PW91 gives Ni5PtFeMn (#74) (remark: doubtful: it includes the strain energy of another functional's geometry) a total energy with respect to the Amm2-ordered phase of -1.013 meV/atom.
PBE0 predicts that Ga2In2P3Sb (#35) (Ima2 ordered phase) (remark: doubtful: it includes the strain energy of another functional's geometry) has a total energy with respect to the Amm2-ordered phase of -3.662 meV/atom.
PET-MAD-S 1.6 (machine-learned potential) gives TiZr3N2 (#74) (Imm2 ordered phase) a total energy with respect to the Amm2-ordered phase of 4.782 meV/atom.
PET-OMat-S (machine-learned potential) gives ZnCd2MgSe4 (#6) a total energy with respect to the Amm2-ordered phase of 5.387 meV/atom.
PET-OMat-S (machine-learned potential) predicts that BAl3As4 (#38) (Pm ordered phase) has a total energy with respect to the Amm2-ordered phase of 0.000 meV/atom.
DFT-PBEsol gives ZrHf3N2 (#74) (remark: doubtful: it includes the strain energy of another functional's geometry) a total energy with respect to the Amm2-ordered phase of 1.804 meV/atom.
DFT (LDA) predicts that Al2In4B2Sb3As5 (#6) has a total energy with respect to the Amm2-ordered phase of 10.89 meV/atom.
DFT-PBEsol gives Hf3SnO8 (P-43m) (remark: doubtful: it includes the strain energy of another functional's geometry) a total energy with respect to the Amm2-ordered phase of -15.07 meV/atom.